LAK on r2SCAN geometries predicts that a Zn atom (bonded to 4 O; to 5 O without the defect; 2.75 Å from the defect) at an O vacancy holding one H (charge +1; as H on metal; the missing O was bonded to 2 In, 1 Ga and 1 Zn; nearest metals Ga at 2.0 Å, In at 2.0 Å, In at 2.5 Å, Zn at 2.8 Å and Zn at 3.5 Å) in amorphous InGaZnO4 of low density (4.75 g/cm³) (remark: such values missed their lab check; a learned potential made the glass) has a ⁶⁷Zn quadrupolar coupling constant C_Q of -44.4 MHz.